{"formula": "bare Ge(100), with buckled dimers (p(2×2))", "case": "C atom (bonded to N and 2 C; one of 2 alike) of intact adsorbed benzotriazole, coverage 0.78 per nm²", "xc": "r²SCAN ΔSCF on r²SCAN+rVV10 geometries", "remark": "not checked against measurements; less sure, as electrons probably drifted into a level that the hole pulls down", "core-level C 1s binding-energy shift (relative to C bonded to N and 2 C in gaseous benzotriazole, a mean over 2 such atoms) [eV]": -0.14, "final-state (screening) part of the C 1s shift (relative to C bonded to N and 2 C in gaseous benzotriazole, a mean over 2 such atoms) [eV]": -1.75}
{"formula": "clean (11-20) surface of the 4H polytype of SiC", "case": "C atom (in C5H7O2; bonded to H and 2 C, and to C of the surface) of reacted acetylacetone (enol) (split into C5H7O2 (on C and Si) and H (on C)), at a coverage of 0.93/nm²", "xc": "r²SCAN ΔSCF on r²SCAN+rVV10 geometries", "remark": "not checked against measurements; other products may be lower", "C 1s CLS vs. gaseous acetylacetone (C site bonded to H and 2 C) [eV]": -0.39, "initial-state part of the C 1s shift (relative to C bonded to H and 2 C in gaseous Hacac) [eV]": 1.44, "final-state (screening) part of the C 1s shift (relative to C bonded to H and 2 C in gaseous Hacac) [eV]": -1.83}
{"formula": "gaseous butylamine (BuNH2)", "case": "C atom (bonded to 2 H and 2 C; C-C 1.52 Å), free molecule", "xc": "CCSD(T) with a fixed core hole on r²SCAN+rVV10 geometries", "C 1s CLS relative to C coordinated to 4 H in an isolated CH4 molecule [eV]": -0.28}
{"formula": "0.5 ML O(3-fold hollow)/W(110)-(2×1)", "case": "C atom (in C3H9Si; bonded to 3 H and Si; one of 3 alike) of reacted SiMe3Cl (split into C3H9Si (on O) and Cl (on W)), at a coverage of 0.88/nm²", "xc": "RPBE ΔSCF on r²SCAN+rVV10 geometries", "remark": "not checked against measurements; other products may be lower", "BE(C 1s) + Φ(adsorbate-free surface) − BE(C 1s, C bonded to 3 H and Si in SiMe3Cl gas) [eV]": -1.01}
{"formula": "clean (100) surface of copper", "case": "C atom (in C6H18N3Sn; bonded to 3 H and N; one of 6 alike) of reacted Sn(NMe2)4 (split into C6H18N3Sn (on Cu) and C2H6N (on Cu)), at a coverage of 0.99/nm²", "xc": "r²SCAN ΔSCF on r²SCAN+rVV10 geometries", "remark": "not checked against measurements; other products may be lower", "vacuum-referenced C 1s binding-energy shift (using the adsorbate-free surface work function) relative to C bonded to 3 H and N in gaseous Sn(NMe2)4 [eV]": -1.02, "C 1s initial-state CLS (vs. C bonded to 3 H and N in gas-phase TDMASn, adsorbate-free surface work function added) [eV]": 0.76, "final-state (screening) part of the C 1s shift (relative to C bonded to 3 H and N in gaseous Sn(NMe2)4, after adding the adsorbate-free surface's work function) [eV]": -1.78}
{"formula": "silanol-terminated SiO2 (α-cristobalite, (101) face) with 4.9 single ≡Si–OH sites per nm²", "case": "C atom (in C8H20HfN2; bonded to 2 H, N and C; C-N 1.47 Å, C-C 1.53 Å; one of 3 alike) of the adsorbed product of the step O-Hf(NEt2)3* + H → O-Hf(NEt2)2* + HNEt2 (earlier: Hf(NEt2)4 binds at O-H and loses NEt2 as HNEt2), at a coverage of 0.61/nm²", "xc": "PBEsol ΔSCF on r²SCAN+rVV10 geometries", "remark": "not checked against measurements; the product may have lower forms", "core-level C 1s binding-energy shift (relative to C bonded to 2 H, N and C in gaseous Hf(NEt2)4, a mean over 8 such atoms) [eV]": -0.17}
{"formula": "bare θ-TaN(0001), ending in Ta", "case": "C atom (in C5HF6O2; bonded to H and 2 C, and to 2 Ta of the surface) of reacted hexafluoroacetylacetone (enol) (split into C5HF6O2 (on Ta) and H (on Ta)), at a coverage of 1.12/nm²", "xc": "PBEsol ΔSCF on r²SCAN+rVV10 geometries", "remark": "not checked against measurements; the surface is metastable, as it has a lower form; other products may be lower", "core-level C 1s binding-energy shift (relative to C bonded to H and 2 C in gaseous Hhfac, after adding the adsorbate-free surface's work function) [eV]": -1.82}
{"formula": "clean (0001) surface of cobalt", "case": "C atom (in C6H5S; bonded to H and 2 C, and to Co of the surface; C-C 1.43 to 1.44 Å, C-surface Co 2.32 Å; one of 2 alike) of reacted PhSH (split into C6H5S (on Co) and H (on Co)), at a coverage of 1.19/nm²", "xc": "PBEsol ΔSCF on r²SCAN+rVV10 geometries", "remark": "not checked against measurements; other products may be lower", "core-level C 1s binding-energy shift (relative to C bonded to H and 2 C in gaseous PhSH, C-C 1.39 to 1.40 Å, after adding the adsorbate-free surface's work function) [eV]": -0.52}
{"formula": "clean TiN(100)", "case": "C atom (bonded to 3 H and B, and to Ti of the surface; one of 2 alike) of intact adsorbed BMe3, at a coverage of 0.86/nm²", "xc": "RPBE ΔSCF on r²SCAN+rVV10 geometries", "remark": "not checked against measurements; the hole is probably overscreened in this small cell", "core-level C 1s binding-energy shift (relative to C bonded to 3 H and B in gaseous BMe3, after adding the adsorbate-free surface's work function) [eV]": -2.64}
{"formula": "hydroxylated (-111) surface of monoclinic HfO2 (2.3 terminal OH/nm², 2.3 bridging OH/nm², 2.3 H2O/nm²)", "case": "C atom (in C4H10AlO; bonded to H, O and 2 C) of the adsorbed product of the step O-H* + AlMe2(OiPr) → O-AlMe(OiPr)* + CH4, at a coverage of 0.76/nm²", "xc": "r²SCAN ΔSCF on r²SCAN+rVV10 geometries", "remark": "not checked against measurements; the product may have lower forms", "C 1s core-level shift with respect to C bound to H, O and 2 C in gas-phase dimethylaluminum isopropoxide [eV]": -0.47, "initial-state part of the C 1s shift (relative to C bonded to H, O and 2 C in gaseous AlMe2(OiPr)) [eV]": 0.74, "ΔEFS, final-state contribution to the C 1s BE shift relative to C bonded to H, O and 2 C in gaseous DMAI [eV]": -1.21}
{"formula": "Si0.5Ge0.5(100), with OH on each dimer's Si and H on its Ge, on alternate sides of the row", "case": "C atom (bonded to 3 H and N; one of 8 alike) of intact adsorbed Hf(NMe2)4, coverage 0.82 per nm²", "xc": "r²SCAN ΔSCF on r²SCAN+rVV10 geometries", "remark": "not checked against measurements; one random arrangement of the alloy; at best metastable, as a reacted form is lower", "C 1s binding-energy shift relative to gas-phase Hf(NMe2)4 (C bonded to 3 H and N), averaged over 8 atoms of this kind [eV]": -0.50, "initial-state effect on the C 1s CLBE shift, referenced to C bonded to 3 H and N in Hf(NMe2)4 vapor, mean over 8 such atoms [eV]": 0.48, "screening (final-state) component of the C 1s XPS shift relative to the 8-atom average for C bonded to 3 H and N in free Hf[N(CH3)2]4 molecules [eV]": -0.98}
{"formula": "clean GaN(10-10)", "case": "C atom (bonded to H and 2 C; C-C 1.38 to 1.41 Å) of intact adsorbed Pt(MeCp)Me3, at a coverage of 1.01/nm²", "xc": "r²SCAN ΔSCF on r²SCAN+rVV10 geometries", "remark": "not checked against measurements; partly dissociated, with a bond stretched by over 18%; at best metastable, as a reacted form is lower", "core-level C 1s binding-energy shift (relative to C bonded to H, 2 C and Pt in gaseous Pt(MeCp)Me3, 1.42, 1.43 and 2.33 Å from its heavy neighbours) [eV]": -0.97, "initial-state part of the C 1s shift (relative to C bonded to H, 2 C and Pt in gaseous Pt(MeCp)Me3, 1.42, 1.43 and 2.33 Å from its heavy neighbours) [eV]": 0.12, "final-state (screening) part of the C 1s shift (relative to C bonded to H, 2 C and Pt in gaseous Pt(MeCp)Me3, 1.42, 1.43 and 2.33 Å from its heavy neighbours) [eV]": -1.09}